First-principles data

Within PBEsol, a (010)-oriented La2MnNiO6 surface [P21/c] (t_film = 10.8 Å) is found to have an electron affinity of 4.65 eV.
A freestanding sheet of PbMn2Br6 [C2/m] (2L) was studied in HSE06+D3(BJ), where its electron affinity equals 3.36 eV.
Within LDA, a (111)-oriented Ca2RuH6 surface [Fm-3m] (t_film = 4.1 Å) is found to have an electron affinity of 1.32 eV.
Within HSE06, a (111)-oriented thallous chloroplatinate surface [Fm-3m] (t_film = 11.2 Å) is found to have an electron affinity of 4.50 eV.
a (11-20)-oriented V2SiN2S2 surface [P-6m2] (t_film = 6.0 Å) was studied in PBEsol, where its electron affinity equals 5.48 eV.
a (100)-oriented InGa3N4 surface [I-42m] (t_film = 11.6 Å) was studied in LDA, where its electron affinity equals 4.23 eV.
a (11-20)-oriented La2CoAlO6 surface [R-3] (t_film = 5.4 Å) was studied in EV93 (remark: doubtful), where its electron affinity equals 4.03 eV.
a (11-20)-oriented SrCa2N2 surface [P-3m1] (t_film = 9.8 Å) was studied in r2SCAN, where its electron affinity equals 1.93 eV.
Within rVV10, a freestanding sheet of SnGeIn4Te8 [C2/m] (2L) is found to have an electron affinity of 5.12 eV.
A freestanding sheet of Bi2Sb2S3Te3 [Pm] (2L) was studied in r2SCAN+D3(BJ)+SOC, where its electron affinity equals 5.01 eV.
Within AM05, the (100) surface of Rb5Au3O2 [Pbam] (7.3 Å film) is found to have an electron affinity of 1.51 eV.
The (001) surface of CsAuSe3 [C2/c] (3.5 Å film) was studied in r2SCAN, where its electron affinity equals 2.96 eV.
Within LDA, a (11-20)-oriented Al5As3Sb2 surface [R3m] (t_film = 8.3 Å) is found to have an electron affinity of 4.42 eV.
a (110)-oriented SrScCuSeTe2 surface [Cmcm] (t_film = 7.9 Å) was studied in PBEsol, where its electron affinity equals 3.69 eV.
The (110) surface of Fr3FeF6 [Fm-3m] (13.5 Å film) was studied in r2SCAN, where its electron affinity equals 2.89 eV.
a (11-20)-oriented NaLi2LaP2 surface [P-3m1] (t_film = 4.3 Å) was studied in MS0, where its electron affinity equals 2.09 eV.
Within HISS+SOC, a (100)-oriented InGa3Al2As6 surface [C2] (t_film = 12.1 Å) is found to have an electron affinity of 3.95 eV.
The (10-10) surface of NaICl2 [P63/mmc] (3.8 Å film) was studied in HSE06, where its electron affinity equals 3.54 eV.
a (001)-oriented BaCaPb surface [P4/nmm] (t_film = 8.4 Å) was studied in r2SCAN+rVV10, where its electron affinity equals 1.80 eV.
a (11-20)-oriented CsGeBiBr6 surface [P312] (t_film = 10.9 Å) was studied in WC, where its electron affinity equals 3.49 eV.
Within r2SCAN+D4, a freestanding sheet of LiZnCl3 [C2/m] (2L) is found to have an electron affinity of 2.95 eV.
Within LDA, the (010) surface of Sr2YTaO6 [P21/c] (8.8 Å film) is found to have an electron affinity of 2.17 eV.
Within r2SCAN+D3(BJ), a freestanding sheet of Hf4ZrSe10 [C2/m] (number of layers: 1) is found to have an electron affinity of 4.97 eV.
Within PBEsol, a (010)-oriented CsLiCd3O4 surface [Cm] (t_film = 5.6 Å) is found to have an electron affinity of 3.60 eV.